Calculated properties

Formula  Symmetry  Case  Theory  Remark  Result  experiment
Se2S7  P1  As-on-Se substitution (site 2 of 2), 12.5% As  PBE+D3(BJ)  -  calculated widest gap near the Fermi level 0.909 eV; calculated gap between filled and empty levels 0.394 eV  -
Al2Si2O7  C2/c  -  GGA-PBEsol  -  volume 10.6 Å³ per atom  -
yttrium nickel borocarbide (YNi2B2C)  I4/mmm  neutral native B interstitial, 30-atom cell, from the pure elements  GGA-PBEsol  -  formation energy 1.41 eV  -
delta′-NbN  P63/mmc  (10-10) surface, 7.7 Å film  GGA-PBE  -  work function 3.58 eV  NbN (phase not stated): work function = 3.92 eV
trirutile magnesium tantalate  -  Ti-on-Ta substitution, 1 in 8  GGA-PBEsol  -  substitution energy 1.93 eV  -
ThCr2Si2-type Co2LaP2  -  (101)-oriented surface, 3.5 Å film  GGA-PBE  -  density of states within about 0.2 eV of the Fermi level 0.939 states/eV per atom; spin polarisation near the Fermi level -42.02 %; largest spin moment on one atom 0.434 μB  -
Fe2Co3Al  P4/mmm  -  PET-OMat-S (machine-learned potential)  -  volume 11.6 Å³ per atom  -
Ta2SSe3  P3m1  As-on-Se substitution (site 3 of 3), 1 in 12  LDA  doubtful: it includes the strain energy of another functional's geometry  substitution energy 1.68 eV  -
rock-salt ScS  Fm-3m  (001) surface, 10.3 Å film  PET-OMAD-S (machine-learned potential)  -  surface energy 0.61 J/m²  -
SnGeSeTe  Pm  sheet, 2 layers  RPBE  doubtful: the gap is so narrow that the bands may be crossed or inverted  calculated band gap 0.14 eV  -
Mo2W2NbC5  P3m1  Mn-on-W substitution (site 2 of 2), 1 in 8  r²SCAN  -  lattice constant a 2.926 Å; lattice constant c 14.15 Å; mean distance from the doped site to its 6 nearest neighbours 2.149 Å; change in volume per atom -1.029 %  -
rock-salt PbTe  Fm-3m  -  GGA-PBEsol  -  lattice constant a 6.444 Å; density 8.311 g/cm³; mean distance to the nearest neighbour 3.222 Å; shortest distance between two atoms 3.222 Å  a = 6.46 Å (cubic, 298 K), density = 8.16 g/cm³ (altaite, 293 K)
Hg2SSe  P-4m2  neutral Se-site vacancy, 32-atom cell, from the pure elements  GGA-PBEsol  -  formation energy 1.59 eV  -
Al5Ta  P6_322  Hg-on-Al substitution (site 2 of 3), 10% Hg  GGA-PBE  -  lattice constant a 5.158 Å; lattice constant c 8.902 Å; mean distance from the doped site to its 12 nearest neighbours 2.940 Å; change in volume per atom 4.680 %  -
silicon (Si)  P-1  neutral monovacancy (site 3 of 4), 32-atom cell, from the pure elements  spline MEAM (force field)  -  formation energy 2.59 eV  -
Zr3CN2  P6_322  -  GGA-PBE  -  density of states within about 0.4 eV of the Fermi level 0.307 states/eV per atom  -